the Al site occupied by La in a stack of amorphous Al₂O₃ between two TaN(001) contacts with an extra 4.8 O per nm² (distance to the outermost electrode plane 8.6 Å, interface 2, in am-Al₂O₃, coordination 4 O, sheet density 8.0×10¹³ cm⁻²) was studied in r²SCAN (remark: one site in one model; the defect moves or rebonds away from this site; includes a wider rearrangement of the stack; not checked against measurements), where its formation energy at the electrode's Fermi level (against double hcp La and fcc Al) equals 0.71 eV.
Al on Mo's site in a stack of monoclinic HfO2(010) between Mo(110) electrodes (in the electrode's outer plane at interface 1, at a site bonded to 10 Mo + 1 O, 9.4×10¹³ per cm²) was studied in LAK (remark: one site in one model; not checked against measurements), where its formation energy at the electrode's Fermi level (against fcc Al and bcc Mo) equals -1.03 eV.
Within PBEsol, interstitial Cl in a stack of amorphous SiO2 between Ru(0001) electrodes with 1.1 more O per nm² (1.9 Å from the electrode's outer plane at interface 1, 10.5×10¹³ per cm²) (remark: one site in one model; not checked against measurements) is found to have a defect formation energy at the electrode Fermi level, referenced to Cl₂ molecules of -2.75 eV.
Within r²SCAN, a Ti vacancy in a stack of amorphous HfO2 between TiN(001) electrodes with 5.2 more O per nm² (site in the electrode's interface layer (interface 1), CN(N) = 5, CN(O) = 1, 8.6×10¹³ cm⁻²) (remark: one site in one model; includes another atom's leaving its site; not checked against measurements) is found to have a formation energy at the electrode's Fermi level (against hcp Ti) of 4.42 eV.
Within r²SCAN, N-for-O substitution in a monoclinic ZrO₂(010) stack with TiN(001) electrodes on both sides and 5.5 extra O per nm² (in m-ZrO₂, 7.3 Å from the outermost atomic plane of the electrode at interface 1, coordinated by 3 Zr, 9.2×10¹³ cm⁻²) (remark: one site in one model; not checked against measurements) is found to have a defect formation energy at the electrode Fermi level, referenced to N₂ and O₂ molecules of 4.15 eV.
N_O point defect in a-HfO₂ sandwiched by W(110) contacts (1.1 Å from the outermost atomic plane of the electrode at interface 1, coordinated by 1 Hf and 3 W, 8.8×10¹³ cm⁻²) was studied in r²SCAN (remark: one site in one model; not checked against measurements), where its defect formation energy at the electrode Fermi level, referenced to N₂ and O₂ molecules equals 1.81 eV.
Within r²SCAN, C on O's site in a stack of monoclinic HfO2(001) between Ti3AlC(001) electrodes (1.5 Å from the electrode's outer plane at interface 1, at a site bonded to 2 Hf + 1 Ti, 7.5×10¹³ per cm²) (remark: one site in one model; the defect moves or rebonds away from this site; far spins add noise; not checked against measurements) is found to have an energy of formation with respect to graphite and isolated O₂ molecules, with the Fermi level set by the electrode of 4.53 eV.
interstitial O in a stack of orthorhombic Hf0.5Zr0.5O2 between W(001) electrodes with 6.0 more O per nm² (7.1 Å from the electrode's outer plane at interface 1, in the orthorhombic Hf0.5Zr0.5O2, 7.5×10¹³ per cm²) was studied in LAK (remark: one site in one model; the defect moves or rebonds away from this site; includes a wider rearrangement of the stack; a lone defect's would differ; far spins add noise; only one void was searched; not checked against measurements), where its defect formation energy at the electrode Fermi level, referenced to O₂ molecules equals -4.14 eV.
Within PBEsol, interstitial oxygen in a stack of amorphous SiO₂ sandwiched between TiN(001) electrodes with 1.7 more O atoms per nm² (in the electrode, 2.2 Å from interface 1, 8.6×10¹³ cm⁻²) (remark: one site in one model; the defect moves or rebonds away from this site; not checked against measurements) is found to have a defect formation energy at the electrode Fermi level, referenced to O₂ molecules of -1.34 eV.
Within LAK, C_O point defect in a-Al₂O₃ sandwiched by Ru(0001) contacts (1.3 Å from the outermost atomic plane of the electrode at interface 1, coordinated by 2 Al and 1 Ru, 10.5×10¹³ cm⁻²) (remark: one site in one model; the defect moves or rebonds away from this site; far spins add noise; not checked against measurements) is found to have an energy of formation with respect to graphite and isolated O₂ molecules, with the Fermi level set by the electrode of 4.04 eV.
N on O's site in a stack of amorphous Ta2O5 between TiN(001) electrodes (2.1 Å from the electrode's outer plane at interface 1, at a site bonded to 2 Ta + 1 Ti, 8.6×10¹³ per cm²) was studied in r²SCAN (remark: one site in one model; not checked against measurements), where its defect formation energy at the electrode Fermi level, referenced to N₂ and O₂ molecules equals 2.58 eV.
Within PBEsol, O on N's site in a stack of amorphous Al2O3 between TiN(001) electrodes with 5.2 more O per nm² (in the electrode's outer plane at interface 1, at a site bonded to 5 Ti, 8.6×10¹³ per cm²) (remark: one site in one model; not checked against measurements) is found to have a defect formation energy at the electrode Fermi level, referenced to O₂ and N₂ molecules of -2.37 eV.